{"compound": "Cr2Pd2Ag3Au", "space_group": "Fmmm", "method": "PBEsol", "enthalpy of mixing ΔH_mix from the P4/mmm end members CrPdAu2 and CrPdAg2 [meV atom⁻¹]": -9.607, "Hill-averaged Poisson ratio": 0.335, "polycrystalline longitudinal sound velocity [km/s]": 4.419, "transverse wave speed c_T in a polycrystalline solid [km/s]": 2.199, "elastic Debye temperature θ_D [K]": 294.3}